Simulation summary

Within HSE06+SOC, In2TeSe2 (C2/m) is found to have an undoped Seebeck coefficient at 600 K of -341 μV/K and an undoped Seebeck coefficient at 900 K of -237 μV/K.

Cu2GeO3 (Cc) was studied in r²SCAN+SOC (remark: The undoped crystal's own electrons and holes change the coefficient by 10 μV/K or more up to 10¹⁸ per cm³ at 300 K, up to 10²⁰ at 600 K and up to 10²¹ at 900 K, and the second set's often at heavier doping and lower temperature too. Those values, of which some even have their sign reversed, hang on the gap, and on giving electrons and holes the same relaxation time. r2SCAN usually makes a gap too narrow. HSE06 gives these bands a gap of 1.53 eV), where its undoped Seebeck coefficient at 300 K equals -392 μV/K, its undoped Seebeck coefficient at 600 K equals -243 μV/K and its undoped Seebeck coefficient at 900 K equals -200 μV/K.

Within HSE06+SOC, In2SiS3 (P-1) is found to have a S (undoped, highest-σ direction, 900 K) of -264 μV/K, a thermopower S at 900 K (undoped, direction of second-highest electrical conductivity) of 146 μV/K and a Seebeck coefficient S of the undoped material at 900 K along the principal axis of lowest conductivity of -334 μV/K.

PdCaBN (P4/nmm) was studied in r²SCAN+SOC (remark: The undoped crystal's own electrons and holes change the coefficient by 10 μV/K or more up to 10²⁰ per cm³ at 300 K, up to 10²¹ at 600 K and up to 10²¹ at 900 K, and the second set's often at heavier doping and lower temperature too. Those values, of which some even have their sign reversed, hang on the overlap, and on giving electrons and holes the same relaxation time. r2SCAN can close a real gap. HSE06 gives these bands no gap), where its undoped Seebeck coefficient at 300 K equals -3 μV/K, its undoped Seebeck coefficient at 600 K equals -8 μV/K and its undoped Seebeck coefficient at 900 K equals -7 μV/K.

Within r²SCAN+SOC, Ge7Si25 (P1) (remark: The undoped crystal's own electrons and holes change the coefficient by 10 μV/K or more up to 10¹⁸ per cm³ at 600 K and up to 10¹⁹ at 900 K, and the second set's often at heavier doping and lower temperature too. Those values hang on the gap, and on giving electrons and holes the same relaxation time. r2SCAN usually makes a gap too narrow. HSE06 gives these bands a gap of 1.03 eV) is found to have a S (undoped, highest-σ direction, 600 K) of 111 μV/K, a S (undoped, highest-σ direction, 900 K) of 58 μV/K, a thermopower S at 600 K (undoped, direction of second-highest electrical conductivity) of -62 μV/K, a thermopower S at 900 K (undoped, direction of second-highest electrical conductivity) of -2 μV/K, a Seebeck coefficient S of the undoped material at 600 K along the principal axis of lowest conductivity of -139 μV/K and a Seebeck coefficient S of the undoped material at 900 K along the principal axis of lowest conductivity of -62 μV/K.

CdZnSe2 (P3m1) was studied in r²SCAN+SOC, where its intrinsic a-axis thermopower at 600 K equals -706 μV/K, its intrinsic a-axis thermopower at 900 K equals -479 μV/K, its undoped thermopower at 600 K with ∇T along c equals -899 μV/K and its undoped thermopower at 900 K with ∇T along c equals -604 μV/K.

TbIrSi3 (I4mm) was studied in r²SCAN+SOC (remark: The undoped crystal's own electrons and holes change the coefficient by 10 μV/K or more up to 10²¹ per cm³ at 300 K, up to 10²¹ at 600 K and up to 10²¹ at 900 K, and the second set's often at heavier doping and lower temperature too. Those values hang on the overlap, and on giving electrons and holes the same relaxation time. In the DFT code and without spin-orbit coupling, HSE06 gives these bands no gap), where its intrinsic a-axis thermopower at 300 K equals 2 μV/K, its intrinsic a-axis thermopower at 600 K equals 2 μV/K, its intrinsic a-axis thermopower at 900 K equals 1 μV/K, its undoped thermopower at 300 K with ∇T along c equals 4 μV/K, its undoped thermopower at 600 K with ∇T along c equals 7 μV/K and its undoped thermopower at 900 K with ∇T along c equals 12 μV/K.

TlMgSm (P-62m) was studied in HSE06, where its intrinsic a-axis thermopower at 300 K equals 5 μV/K, its intrinsic a-axis thermopower at 600 K equals 6 μV/K, its intrinsic a-axis thermopower at 900 K equals -3 μV/K, its undoped thermopower at 300 K with ∇T along c equals -25 μV/K, its undoped thermopower at 600 K with ∇T along c equals -41 μV/K and its undoped thermopower at 900 K with ∇T along c equals -36 μV/K.